Computed values

Compound & Space group & Method & Fixed-lattice dE_CBM/dT at 300 K [meV/K] & Zero-point renormalization of the conduction band minimum at fixed lattice parameters [meV] & Electron–phonon renormalisation of the conduction band minimum at 300 K with fixed lattice parameters [meV] \\
\hline
Hf7ZrO16 & P1 & r²SCAN & -0.32 & -273 & -320 \\
Ga4GeSb2Se & I-42m & r²SCAN & -0.05 & -8 & -19 \\